Calculated properties

| Crystal | Space group | System | measured | Theory | Remark | Result |
|---|---|---|---|---|---|---|
| Os4GaSi3 | P4/mmm | start: r²SCAN | - | G₀W₀@r²SCAN | - | lifetime of electrons at 2 eV by G0W0 13.0 fs; inelastic mean free path of electrons at 2 eV by G0W0 5.4 nm; lifetime of holes at 2 eV by G0W0 8.1 fs; inelastic mean free path of holes at 2 eV by G0W0 3.6 nm; inelastic mean free path of electrons at 5 eV by G0W0 3.3 nm |
| Cs4NiO4 | I-4 | - | - | r²SCAN+U | the magnetic order is undecided | largest atomic moment 1.25 μB; magnetisation 0.11 T |
| LiMg2Ag | Fm-3m | - | - | r²SCAN | - | magnetic moment 0.0 μB per atom |
| (0001) Y2Cu3Zn8Al6 surface | R-3m | - | - | PBEsol | - | surface energy 1.2 J/m² |
| hexagonal Laves phase MgCo2 | - | double counting: fixed, bands: r2scan, kelvin: 600 | - | r²SCAN+DMFT at 600 K with a fixed double counting | with mostly assumed scattering | paramagnet's power factor at 600 K by DMFT 0.1 μW/(cm K²); paramagnet's electronic thermal conductivity at 600 K by DMFT 22.8 W/(m K) |
| InPSe2S2 | C2 | - | - | r²SCAN+rVV10 | - | formation energy -0.4 eV per atom |
| Y3InN3 | P4/mmm | spin-orbit: if heavy | - | linear response in r²SCAN | - | electron-phonon coupling λ 0.66 |
| ZnGa4ON4 | Cmc2_1 | temperature: 300 | - | Boltzmann equation in r²SCAN | - | mean width of the phonons, as a share of their frequency, at 300 K by the Boltzmann equation in r2SCAN 0.44 %; share of the lattice thermal conductivity that is tunnelling between modes at 300 K by the Boltzmann equation in r2SCAN 0.56 % |
| LiY4Mg3 | Pmmm | - | - | r²SCAN+rVV10 | - | calculated band gap 0.0 eV |
| CsAgAuTaTe4 | Ama2 | - | - | r²SCAN | - | density 6.40 g/cm³; energy above competing phases -2 meV/atom; cohesive energy 3.56 eV/atom |
| Ti4O5 | I4/m | - | - | r²SCAN+U | - | shear modulus 100 GPa; Young's modulus 253 GPa |
| RbErHgCl6 | P312 | - | - | HSE06 | 4f levels left out | calculated least direct gap 4.17 eV; calculated band gap with spin-orbit coupling 4.10 eV |
| HfTiNb2O6N2 | P-1 | - | - | r²SCAN | - | calculated band gap 2.4 eV |
| Nb3Re | Pm-3n | - | - | r²SCAN | - | magnetic moment 0.0 μB per atom |
| InSi2P | Pmn2_1 | - | - | r²SCAN+rVV10 | - | magnetic moment 0.0 μB per atom |
| Ba4Bi3CdO12 | R-3c | - | - | r²SCAN | - | magnetic moment 0.0 μB per atom |
| AgZnGeTe3 | P2_1/c | - | - | TASK | - | calculated band gap 1.5 eV |
| HgPtTe2Cl2 | P-3m1 | - | - | r²SCAN+rVV10 | - | density 7.57 g/cm³; cohesive energy 3.02 eV/atom |
| Ca2Pb | Pnma | - | band gap = 0.46 eV (PbCl2 type) | HSE06 | - | calculated least direct gap 0.43 eV; density 4.81 g/cm³; energy above competing phases -82 meV/atom |
| LiBSe2 | P-4m2 | - | - | r²SCAN+rVV10 | - | volume 17 Å³ per atom |
| Nb2Ni | P42/mnm | (001) surface | - | r²SCAN | - | surface energy 2.5 J/m² |
| Si7Se12S2 | I-4 | - | - | r²SCAN | - | bulk modulus 6 GPa |
| (1 3 1) Ti3AlN surface | Cmcm | - | - | r²SCAN | - | surface energy 2.3 J/m² |
| HfO2 | P42/mnm | temperature: 300, mass of: Hf, mass: 48.0 | - | Boltzmann equation in PET-MAD, on a structure that the potential relaxed and DFT didn't, with Hf's mass set to 48 | - | share of the lattice thermal conductivity that is tunnelling between modes at 300 K by the Boltzmann equation in a learned potential, with one element's mass changed 1.15 %; share of the heat-carrying phonons' scattering that is by four-phonon collisions at 300 K by the Boltzmann equation in a learned potential, with one element's mass changed 4.2 %; free path beyond which half of the heat is carried at 300 K by the Boltzmann equation in a learned potential, with one element's mass changed 36.2 nm; lattice thermal conductivity along a at 300 K by the Boltzmann equation in a learned potential, with one element's mass changed 25.10 W/(m K); lattice thermal conductivity along b at 300 K by the Boltzmann equation in a learned potential, with one element's mass changed 25.10 W/(m K); lattice thermal conductivity along c at 300 K by the Boltzmann equation in a learned potential, with one element's mass changed 35.44 W/(m K) |